We ran DFT-r2SCAN on La3YSi4 in Amm2, No. 38 and found that its average volume per atom is 24.7 Å3/atom.
We ran DFT-PBEsol on Be2Al2S5 in C2, No. 5 and found that its average volume per atom is 17.9 Å3/atom.